Simulation summary

## ordered CuGa₀.₅Al₀.₅Se₂ (#121), self-trapped electron polaron
DFT-r2SCAN results
remark: no self-trapped carrier was found
E_ST: 0.00 eV

## antifluorite Mg2Ge (Fm-3m), self-trapped electron
DFT-r2SCAN results
remark: no self-trapped carrier was found
E_ST: 0.00 eV

## LiH (Fm-3m), self-trapped hole
DFT-r2SCAN results
remark: no self-trapped carrier was found
E_ST: 0.00 eV

## BaP₂Si₂ (#105), self-trapped hole (STH)
DFT-r2SCAN results
remark: no self-trapped carrier was found
E_ST: 0.00 eV

## Cd₂SeTe₂Zn (#36), self-trapped hole (STH)
r2SCAN+rVV10 results
remark: no self-trapped carrier was found
E_ST: 0.00 eV

## monoclinic HfO2 (P21/c), self-trapped hole
DFT-r2SCAN results
E_ST: 0.40 eV
energy level above the valence band maximum: 1.34 eV
structural distortion energy ΔE_dist: 0.94 eV
migration barrier: 0.07 eV

## AsCaFMgO₄ (#15), self-trapped hole (STH)
DFT-r2SCAN results
E_ST: 1.13 eV
energy level above the valence band maximum: 2.77 eV
structural distortion energy ΔE_dist: 1.64 eV

## Cd3BeTe4 (I-42m), self-trapped electron
r2SCAN+rVV10 results
remark: no self-trapped carrier was found
E_ST: 0.00 eV